Calculated properties

According to GGA-PBEsol, tetragonal Cs2CuAuI6 (space group I4/mmm) (remark: doubtful) has an orientationally averaged electronic relative permittivity ε_r,∞ of 11.48 and a direction-averaged n(0) of 3.388. At the GGA-PBEsol level, monoclinic La2Au2CuPt3 (space group Cm) (+1.2% (001) biaxial strain) shows an E_strain of 2.299 meV/atom and an average in-plane stress (σ_xx + σ_yy)/2 (tensile > 0) of 1.635 GPa.